Calculated properties

Sr7Mn2O11 in I4/mmm was studied in r²SCAN, where its calculated bandgap energy equals 1.31 eV.